formula & system & theory & remark & isotropic hyperfine coupling constant a_iso for ruthenium-101 [MHz] & b(¹⁰¹Ru) [A∥ = a + 2b] [MHz] \\
\hline
m-HfO2 & point defect Ru_i, charge -1, spin 1/2, about C1 symmetry, nucleus: Ru with 4 O at 2.04 to 2.28 Å and 5 Hf at 2.59 to 2.76 Å, part of the defect and with the most spin & DD-PBE0 on HSE06 geometries & transition-metal guests' couplings missed their lab check; this charge is never the stable one; the orbital term is left out, and may be large & -120 & -23.7 \\